DFT results

Formula, Case, Method, Remark, "E_seg,min (from a bulk Mo substitutional site, negative if bound) [eV]"
Hf solute at the Σ17 (530)[001] symmetrical tilt GB in bcc Mo, one solute per 0.87 nm² of boundary area, DFT (PBEsol), the same calculation in r2SCAN missed its lab check, -0.46